bare (110)-oriented RuAl surface, ordered monolayer of the carboxylic acid C11H5F17O2 (R-COOH → RCOO* + ½ H2, R = 1H,1H,2H,2H-perfluorodecyl), packing density 2.66 molecules/nm², 1 per supercell; rev-vdW-DF2 (remark: this kind of calculation missed its lab check; r2SCAN+rVV10's magnetism here may be an artefact; such changes were mostly too negative); WF shift vs. uncoated substrate: -0.51 eV
shorted capacitor of tetragonal (P4mm) BaTiO3 (001) on SrO-ended SrRuO3(001) and under TiN(001), 17 cation planes thick, ending in TiO2, cubic perovskite SrRuO3 and rock-salt TiN strained to fit the film, abrupt single-domain model, polarized away from the top interface, reached by spontaneous reversal from the opposite polarity; LDA on r²SCAN+rVV10 geometries (remark: the same calculation in HSE06 missed its lab check; the top electrode is strained by up to 6.1%; sensitive to spin; carriers spilled into the film in r2SCAN+rVV10, so barriers and fields reflect a pinned band edge, not the interface); electron Schottky barrier height with polarization pointing away from the interface: -0.04 eV; electron barrier height for polarization directed toward the interface: -0.04 eV; hole barrier height for polarization directed away from the interface: 1.82 eV; E_F − E_V at the interface that the polarisation points towards: 1.82 eV
amorphous In-Ga-Zn oxide (In:Ga:Zn = 1:4:1), O atom (bonded to 2 Ga and 1 Zn; 3.06 Å from the defect) at an O vacancy (charge +2; the missing O was bonded to 1 In, 1 Ga and 1 Zn; nearest metals Zn at 2.2 Å, In at 2.4 Å, Ga at 2.7 Å, Ga at 3.2 Å and Ga at 3.8 Å); HSE06 on r²SCAN geometries (remark: such values missed their lab check; a learned potential made the glass); C_Q(¹⁷O): 6.29 MHz
amorphous In-Ga-Zn oxide (In:Ga:Zn = 10:1:1), O atom (of a hydroxyl; neighbours In at 2.14 Å (which has 6 O), In at 2.20 Å (5 O), In at 2.39 Å (6 O); H at 0.974 Å; 0.97 Å from the defect) at an O vacancy holding two H (charge +2; as one H on metal and a hydroxyl; the missing O was bonded to 2 In and 1 Ga; nearest metals Ga at 1.8 Å, In at 2.0 Å, In at 2.3 Å, In at 3.2 Å and In at 3.5 Å); r2SCAN (remark: such values missed their lab check; a learned potential made the glass); C_Q(¹⁷O): -6.09 MHz; asymmetry η_Q of the quadrupole coupling tensor: 0.60
B1 PbS, As atom occupying a Pb lattice site; r²SCAN+rVV10 with HSE06 band edges + a hydrogenic model with r²SCAN's band mass (remark: spin-orbit coupling matters here, and is left out; this method missed its lab check); (+1/0) defect level above the top of the valence band: 0.80 eV; (+1/0) defect level below the bottom of the conduction band: 0.00 eV
antipolar Pbca Hf0.5Zr0.5O2 (100) slab in vacuum (6 cation layers), orientation given in the axes of a 10.0 × 5.2 × 5.1 Å cell, Hf planes alternating with Zr planes, 2 H2O per surface, in-plane cell area 27 Å²; one-shot HSE06 on r²SCAN+rVV10 orbitals and geometries (remark: the same calculation in r2SCAN+rVV10 missed its lab check; the bare film is only metastable); E_ads per H2O on the clean slab (negative if exothermic): -1.558 eV
reaction (Cp)* → cyclo[CCHCHCHCH]* + H* on Co/Si-terminated CoSi(100) precovered with 15.4 Si per nm², 1.17 nm² surface supercell; rev-vdW-DF2 (remark: not checked against measurements; the surface itself rearranges; the layer rearranges into a higher form than its reference, and a lower one may exist); reaction energy for separately adsorbed reactants and products: 0.18 eV
β-Si3N4, Hg atom occupying a Si lattice site, charge -1, spin 1/2, about Cs symmetry, nucleus: Si with 4 N at 1.66 to 1.75 Å, 4.17 Å from the atom with the most spin, mean of 2 alike; PBEsol on HSE06 geometries; ∫(ρ↑ − ρ↓) dV over the atom's Voronoi cell: 0.005 electrons
a single Au adatom on Cu(110) under 1.5% of biaxial tension; transition-state theory on PBEsol with r²SCAN+rVV10's prefactor (remark: not checked against measurements); surface-diffusion hop rate per path, second-lowest-barrier direction, 25 °C: 6.3e-09 s⁻¹; surface-diffusion hop rate per path, second-lowest-barrier direction, 100 °C: 8.3e-05 s⁻¹; surface-diffusion hop rate per path, second-lowest-barrier direction, 250 °C: 4.2 s⁻¹; surface-diffusion hop rate per path, second-lowest-barrier direction, 400 °C: 1700 s⁻¹
α-cristobalite SiO2(101) surface with 4.9 single silanol groups/nm², reaction Al-O-H* + Sn(NMe2)4 → Al-O-Sn(NMe2)3* + HNMe2 (next cycle's ligand exchange; following O-H* + AlMe3 → O-AlMe2* + CH4 and then O-AlMe2* + H2O → O-AlMe(OH)* + CH4 and then O-AlMe(OH)* + H2O → O-Al(OH)2* + CH4; the grafted Al is bonded to one O and one OH of the surface), 1.63 nm² surface cell; RPBE//r²SCAN+rVV10 (remark: r2SCAN+rVV10 missed its lab check on barriers; a barrierless path may exist; a lower path may exist; the starting surface has a lower form); E_a (from the adsorbed state): 0.30 eV; ΔE‡ relative to separated reactants: 0.25 eV; reverse energy barrier from the product state before desorption: 0.47 eV; overall activation energy (maximum energy increase from any state to any later state, including desorption): 0.30 eV
hydroxylated alpha-Al2O3 (0001) carrying 15.3 × 10¹⁴ bridging OH/cm², band of the rock of CH3 bonded to C (mixed with the twist of CH2 bonded to C and Zn; the higher in wavenumber of 2 such; one mode per cell) at the reacting site after the step O-SiMe3* + ZnEt2 → O-ZnEt* + SiMe3Et (earlier: SiMe3(NMe2) binds at O-H and loses NMe2 as HNMe2), 1.4 nm² supercell; r²SCAN+rVV10 (remark: such values missed their lab check in r2SCAN+rVV10; the product may have lower forms); harmonic vibrational wavenumber ν̃: 1255 1/cm; ν̃_harm with H replaced by ²H: 978 1/cm
monoclinic ZrO2 [P21/c], Ga on Zr's site next to Nb on Zr's site, in its lowest form at each charge; HSE06 (remark: not checked against measurements); ΔE^f (q = 0, hydrostatic, ΔV/V_0 = -1.5%): -117 meV; ΔE^f (q = 0, hydrostatic, ΔV/V_0 = +1.5%): 114 meV; ΔE_form (-2% biaxial strain, (001) plane, q = 0): -475 meV; ΔE_form (+2% biaxial strain, (001) plane, q = 0): 347 meV; formation energy relative to the unstrained crystal at -1% strain under [100] uniaxial stress, defect charge 0: -48 meV; formation energy relative to the unstrained crystal at +1% strain under [100] uniaxial stress, defect charge 0: 52 meV
Mn ad-cluster of 4 atoms on Ta(110), lowest total energy among the structures sampled, no cluster-surface reaction; RPBE (remark: the same calculation in r2SCAN+rVV10 missed its lab check); average adatom–adatom binding energy per atom of the cluster, isolated-adatom reference (positive = attractive): 0.09 eV; single-atom removal energy, referenced to an isolated adatom on the surface: 0.13 eV; binding energy per atom relative to free atoms (positive = bound): 3.10 eV; dissociation energy into adsorbed 2-atom and 2-atom clusters: 0.26 eV
third saddle point on the path by which water, aided by H3PO4, cleaves the Si–N bond of the silicon nitride model compound Si(NHSiH3)2F-NHSiH3 in aqueous solution, 3 further explicit waters, etchant at 1 mol/L, associative path; at this point: H transfer; ωB97M-V/SMD//B3LYP-D4; Si–N(leaving group) Wiberg bond index: 0.44; charge of the departing N atom in the intrinsic atomic orbital basis: -0.94 e
*HfF2 → *HfF + *F on the Hf/N-terminated HfN(100) facet; r²SCAN+rVV10//rev-vdW-DF2 (remark: the same calculation in rev-vdW-DF2 missed its lab check); E_TS − E_IS, with the adsorbed reactant as initial state: 1.74 eV
TaSi2 [No. 180], unsupported nanowire of diameter 1 nm with its axis along [0001], made, modeled as a periodic Ta12Si24 cell of 36 atoms; r2SCAN; bond deficit of the ideal cut normalised to the bulk bond count (r_cut = 3.13 Å): 27 %; undercoordinated atom fraction (as cut, before relaxation): 75 %
O interstitial near the amorphous HfO2/amorphous In2O3 interface, 2.5 Å deep in the a-HfO2 layer measured from interface 1, with bonds to 2 Hf and 1 O when charged +2, and to 3 Hf when charged -2; TASK (remark: one site in one model; shallow levels aren't counted; includes a wider rearrangement of the stack; the defect moves or rebonds away from this site; its depth differs with its charge); stable charge state at the VBM of amorphous In2O3: 2 e; q(E_F = E_CBM), a-In2O3: -2 e
a single Ni adatom on monolayer 1T-HfSe2; transition-state theory on r²SCAN+rVV10 (remark: this method missed its lab check on barriers); jump rate per path along the easiest diffusion direction at 25 °C: 0.00017 s⁻¹; jump rate per path along the easiest diffusion direction at 100 °C: 0.33 s⁻¹; jump rate per path along the easiest diffusion direction at 250 °C: 1800 s⁻¹; jump rate per path along the easiest diffusion direction at 400 °C: 210000 s⁻¹
bilayer of HfSSe (Se-Hf-S from the bottom) on HfSSe (S-Hf-Se from the bottom) sliding from AbC AcB to AbC BaC stacking, anion positions in capital letters, lowest atomic plane first; LDA (remark: not checked against measurements; the LDA lacks long-range dispersion); interlayer binding energy: 11.88 meV/Å²
Si(100)(2×1) with two H atoms per dimer (one on each Si), etch step (*Si)2(*SiH)SnH + H2O2(g) → (*Si)2SnH(OH) + *SiH(OH) (H2O2 breaking the Sn-Si dimer bond; Sn in place of the reacting Si atom), 1.18 nm² supercell; r²SCAN+rVV10 (remark: its k-points omit Γ, so the gap may be too wide); energy of the highest occupied state of the initial slab, referenced to vacuum: -5.16 eV; energy of the lowest unoccupied state of the initial slab, referenced to vacuum: -3.50 eV
amorphous indium-gallium oxide (1:1 In:Ga), O atom (bonded to 3 In; 3.38 Å from the defect) at an O vacancy (charge 0; the missing O was bonded to 2 In and 1 Ga; nearest metals Ga at 1.6 Å, In at 2.0 Å, In at 2.3 Å, In at 3.6 Å and In at 3.7 Å); LAK on r²SCAN geometries (remark: such values missed their lab check; a learned potential made the glass); C_Q(¹⁷O): 5.38 MHz
amorphous In-Ga oxide (In:Ga = 2:1), In atom (bonded to 6 O; 3.60 Å from the defect) at an O vacancy with one H 4.3 Å away (charge -1; as H on metal; the missing O was bonded to 2 In and 1 Ga; the metals nearest to the vacant site are In at 1.8 Å, In at 2.0 Å, In at 2.2 Å, In at 2.3 Å and In at 3.8 Å); HSE06 on r²SCAN geometries (remark: such values missed their lab check, which had only other elements; a learned potential made the glass; it may ionize in a larger cell; metals trap two of the electrons, and in HSE06 such forms are almost never as stable as charge +1); ¹¹⁵In quadrupolar coupling constant C_Q: -47 MHz
the reaction Rh(C2H4)2(Cp)* → Rh(C2H4)(Cp)* + C2H4* on Rh(211) precovered with 7.9 NH per nm², 1.78 nm² cell; harmonic transition-state theory on rev-vdW-DF2 (remark: this method missed its lab check on clean surfaces' barriers; the layer rearranges into a higher form than its reference, and a lower one may exist; any barrier to entering the layer is left out; may be too fast, as any rise to the separated fragments isn't counted); common logarithm of the reaction probability per surface collision from the gas phase at 300 °C, layer blocking not included: -7.4
Si–N bond cleavage in the silicon nitride cluster model Si(NH2)F2-NHSiH3 by two HF molecules in aqueous solution, reactants plus 3 explicit H2O, preformed etchant complex conc. 1 M, associative mechanism, alt. to lowest path found; LC-ωPBE-D3(BJ)/SMD//B3LYP-D4 (remark: this method missed its lab check; rough, as a constrained structure stands in for a saddle; ωB97M-V's Si-N barriers are far below those from measured etch rates); ΔG‡ at 25 °C (maximum rise in G from the reactants or any prior minimum): 58.3 kJ/mol
HfOsGe [P-62m]; PBEsol (remark: not checked against measurements; the phonons aren't converged; the lattice has imaginary phonons at 295 K in one or more functionals); resistivity–mean free path product for transport along a, constant-λ approximation: 37.5 ×10⁻¹⁶ Ω m²; product of bulk resistivity and electron mean free path for current along c, with constant mean free path: 7.26 ×10⁻¹⁶ Ω m²; ρλ averaged over directions at constant λ: 15.7 ×10⁻¹⁶ Ω m²
clean anatase-TiO2(101) slab, surface Ti atom (bonded to 5 O, and to F of the adsorbate; 0.8 Å below the adsorbate-free surface's top heavy atom) beside intact adsorbed hexafluoroacetylacetone (enol), θ = 0.86 nm⁻²; HSE06 ΔSCF on r²SCAN+rVV10 geometries (remark: its lab check passed, but had no case like this; its calibration, in a metal, may not carry over; at best metastable, as a reacted form is lower; less sure, as electrons probably drifted into a level that the hole pulls down; less sure for a transition metal in a compound); Ti 2p3/2 core ionization energy (relative to the vacuum level of the surface with no adsorbate, calibrated using one experimental peak): 463.47 eV
SiH3CH3* → CH3* + SiH3* step on Si-terminated NbSi2(10-12) already holding 7.8 CH3O* per nm², 1.53 nm² surface supercell; RPBE//rev-vdW-DF2 (remark: not checked against measurements; the surface itself rearranges; an adsorbed state may be short-lived; the layer rearranges into a higher form than its reference, and a lower one may exist); reaction energy for separately adsorbed reactants and products: 1.90 eV
densified a-SiO2 with one extra Co atom, q = +3, ensemble mean over amorphous models, lowest-energy site in each; r2SCAN (remark: this method missed its lab check; the glass is a bond-switching model; charge or spin leaves the guest in some cells); distance from Co to its nearest neighbor: 1.89 Å
protonolysis reaction Mo(CH3O)2Cl3(g) + CH3OH(g) → Mo(CH3O)3Cl2(g) + HCl(g); PW6B95-D3(BJ)//ωB97X-D3(BJ) (remark: the same calculation in ωB97M-V missed its lab check on activation energies; the saddle lies below the separated products); enthalpy of activation at 298 K (doublet pathway, from separated reactants): -11.1 kJ/mol
antipolar orthorhombic (Pbca) HfO2 with Mg on 3.12% of the cation sites and W on 3.12% of the cation sites, stress-free, one quasi-random Hf30MgWO64 cell; r²SCAN+rVV10; O effective coordination number: 3.4; mean bond length around O: 2.122 Å
Ti2N [No. 136], Ir atom occupying a Ti lattice site; RPBE on r²SCAN geometries (remark: not checked against measurements); solution energy of Ir relative to bulk Ir and bulk Ti: 2.21 eV
TiSi2 [No. 63], added P atom, on a Si site, having kicked out the Si atom; r2SCAN; relaxation volume in a 216-site supercell: 20.9 Å³; d_min(defect–Si): 2.23 Å